DFT results

Sc2Ru3Sn5 (#217) by r2SCAN → states at the Fermi level per eV per atom of its element (Sc 3d) 0.36, states at the Fermi level per eV per atom of its element (Ru 4d) 0.49, states at the Fermi level per eV per atom of its element (Sn 5s) 0.048, states at the Fermi level per eV per atom of its element (Sn 5p) 0.38
La6Cu5Au (#71) by r2SCAN → states at the Fermi level per eV per atom of its element (La 5d) 0.93, states at the Fermi level per eV per atom of its element (La 4f) 0.13, states at the Fermi level per eV per atom of its element (Cu 3d) 0.12, states at the Fermi level per eV per atom of its element (Au 5d) 0.096
CeNi2Ge2 (#139) by r2SCAN → states at the Fermi level per eV per atom of its element (Ce 5d) 0.73, states at the Fermi level per eV per atom of its element (Ce 4f) 1.52, states at the Fermi level per eV per atom of its element (Ni 3d) 0.86, states at the Fermi level per eV per atom of its element (Ge 4s) 0.037, states at the Fermi level per eV per atom of its element (Ge 4p) 0.35
Y2IrSi3 (#69) by r2SCAN → states at the Fermi level per eV per atom of its element (Y 4d) 0.37, states at the Fermi level per eV per atom of its element (Ir 5d) 0.24, states at the Fermi level per eV per atom of its element (Si 3p) 0.14
BaHf2N3 (#71) by r2SCAN → states at the Fermi level per eV per atom of its element (Ba 5d) 0.44, states at the Fermi level per eV per atom of its element (Hf 5d) 0.46, states at the Fermi level per eV per atom of its element (N 2p) 0.051
Y6AsTe2Se3 (#12) by r2SCAN+rVV10 → states at the Fermi level per eV per atom of its element (Y 4d) 0.64, states at the Fermi level per eV per atom of its element (As 4s) 0.005, states at the Fermi level per eV per atom of its element (As 4p) 0.057, states at the Fermi level per eV per atom of its element (Te 5s) 0.003, states at the Fermi level per eV per atom of its element (Te 5p) 0.074, states at the Fermi level per eV per atom of its element (Se 4p) 0.051
SmMgTl (#189) by r2SCAN → states at the Fermi level per eV per atom of its element (Sm 5d) 0.21, states at the Fermi level per eV per atom of its element (Tl 6s) 0.001, states at the Fermi level per eV per atom of its element (Tl 6p) 0.064
Fe3Rh12Al (P4/mmm) by r2SCAN → states at the Fermi level per eV per atom of its element (Fe 3d) 0.53, states at the Fermi level per eV per atom of its element (Rh 4d) 0.87, states at the Fermi level per eV per atom of its element (Al 3p) 0.15
TaAl12 (#204) by r2SCAN → states at the Fermi level per eV per atom of its element (Ta 5d) 1.96, states at the Fermi level per eV per atom of its element (Al 3p) 0.35
Zr2CrPt9 (#123) by r2SCAN → states at the Fermi level per eV per atom of its element (Zr 4d) 0.20, states at the Fermi level per eV per atom of its element (Cr 3d) 1.53, states at the Fermi level per eV per atom of its element (Pt 5d) 0.60
CoPd8 (#139) by r2SCAN → states at the Fermi level per eV per atom of its element (Co 3d) 0.80, states at the Fermi level per eV per atom of its element (Pd 4d) 0.90
Y5HfRh6 (#71) by r2SCAN → states at the Fermi level per eV per atom of its element (Y 4d) 0.34, states at the Fermi level per eV per atom of its element (Hf 5d) 0.43, states at the Fermi level per eV per atom of its element (Rh 4d) 0.51
La4Pt (#87) by r2SCAN → states at the Fermi level per eV per atom of its element (La 5d) 0.71, states at the Fermi level per eV per atom of its element (La 4f) 0.080, states at the Fermi level per eV per atom of its element (Pt 5d) 0.24
CaLa2Ga3 (#123) by r2SCAN → states at the Fermi level per eV per atom of its element (Ca 3d) 0.49, states at the Fermi level per eV per atom of its element (La 5d) 1.16, states at the Fermi level per eV per atom of its element (La 4f) 0.11, states at the Fermi level per eV per atom of its element (Ga 4s) 0.038, states at the Fermi level per eV per atom of its element (Ga 4p) 0.46
YMgCuAg (F-43m) by r2SCAN → states at the Fermi level per eV per atom of its element (Y 4d) 1.47, states at the Fermi level per eV per atom of its element (Cu 3d) 0.11, states at the Fermi level per eV per atom of its element (Ag 4d) 0.060
YPdPt4 (F-43m) by r2SCAN → states at the Fermi level per eV per atom of its element (Y 4d) 0.51, states at the Fermi level per eV per atom of its element (Pd 4d) 0.24, states at the Fermi level per eV per atom of its element (Pt 5d) 0.49
Pd6Bi2Te (Immm) by r2SCAN → states at the Fermi level per eV per atom of its element (Pd 4d) 0.32, states at the Fermi level per eV per atom of its element (Bi 6s) 0.047, states at the Fermi level per eV per atom of its element (Bi 6p) 0.49, states at the Fermi level per eV per atom of its element (Te 5s) 0.048, states at the Fermi level per eV per atom of its element (Te 5p) 0.47
Ag2Te2Se3 (#2) by r2SCAN+rVV10 → states at the Fermi level per eV per atom of its element (Ag 4d) 0.075, states at the Fermi level per eV per atom of its element (Te 5s) 0.009, states at the Fermi level per eV per atom of its element (Te 5p) 0.56, states at the Fermi level per eV per atom of its element (Se 4p) 0.27
Y3Sc (#44) by r2SCAN → states at the Fermi level per eV per atom of its element (Y 4d) 0.75, states at the Fermi level per eV per atom of its element (Sc 3d) 0.79
ordered LaGe0.5Si1.5 (#44) by r2SCAN → states at the Fermi level per eV per atom of its element (La 5d) 0.50, states at the Fermi level per eV per atom of its element (La 4f) 0.15, states at the Fermi level per eV per atom of its element (Ge 4s) 0.12, states at the Fermi level per eV per atom of its element (Ge 4p) 0.23, states at the Fermi level per eV per atom of its element (Si 3p) 0.22
platinum monoboride (#139) by r2SCAN → states at the Fermi level per eV per atom of its element (Pt 5d) 0.060, states at the Fermi level per eV per atom of its element (B 2p) 0.095
Y4Pt2Ga5 (P2/m) by r2SCAN → states at the Fermi level per eV per atom of its element (Y 4d) 0.65, states at the Fermi level per eV per atom of its element (Pt 5d) 0.16, states at the Fermi level per eV per atom of its element (Ga 4s) 0.036, states at the Fermi level per eV per atom of its element (Ga 4p) 0.43
LiPt (#187) by r2SCAN → states at the Fermi level per eV per atom of its element (Pt 5d) 0.36
NiRhBO5 (#2) by r2SCAN+U → states at the Fermi level per eV per atom of its element (Ni 3d) 0.16, states at the Fermi level per eV per atom of its element (Rh 4d) 0.64, states at the Fermi level per eV per atom of its element (B 2p) 0.009, states at the Fermi level per eV per atom of its element (O 2p) 0.23
MgZrAg2 (#123) by r2SCAN → states at the Fermi level per eV per atom of its element (Zr 4d) 1.22, states at the Fermi level per eV per atom of its element (Ag 4d) 0.063
Nb4GaC3 (#194) by r2SCAN → states at the Fermi level per eV per atom of its element (Nb 4d) 0.43, states at the Fermi level per eV per atom of its element (Ga 4s) 0.049, states at the Fermi level per eV per atom of its element (Ga 4p) 0.15, states at the Fermi level per eV per atom of its element (C 2p) 0.083
1T-niobium disulfide by r2SCAN+rVV10 → states at the Fermi level per eV per atom of its element (Nb 4d) 1.36, states at the Fermi level per eV per atom of its element (S 3p) 0.24
HfAu4Ga (#65) by r2SCAN → states at the Fermi level per eV per atom of its element (Hf 5d) 0.32, states at the Fermi level per eV per atom of its element (Au 5d) 0.051, states at the Fermi level per eV per atom of its element (Ga 4s) 0.22, states at the Fermi level per eV per atom of its element (Ga 4p) 0.11
La5PS4 (#139) by r2SCAN+rVV10 → states at the Fermi level per eV per atom of its element (La 5d) 0.66, states at the Fermi level per eV per atom of its element (La 4f) 0.15, states at the Fermi level per eV per atom of its element (P 3p) 0.075, states at the Fermi level per eV per atom of its element (S 3p) 0.057
Ta14Al (#136) by r2SCAN → states at the Fermi level per eV per atom of its element (Ta 5d) 0.63, states at the Fermi level per eV per atom of its element (Al 3p) 0.17
Ca2Cu4GaSi3 (P-4m2) by r2SCAN → states at the Fermi level per eV per atom of its element (Ca 3d) 0.32, states at the Fermi level per eV per atom of its element (Cu 3d) 0.13, states at the Fermi level per eV per atom of its element (Ga 4s) 0.073, states at the Fermi level per eV per atom of its element (Ga 4p) 0.35, states at the Fermi level per eV per atom of its element (Si 3p) 0.49
CaIrGa (#62) by r2SCAN → states at the Fermi level per eV per atom of its element (Ca 3d) 0.23, states at the Fermi level per eV per atom of its element (Ir 5d) 0.43, states at the Fermi level per eV per atom of its element (Ga 4s) 0.063, states at the Fermi level per eV per atom of its element (Ga 4p) 0.41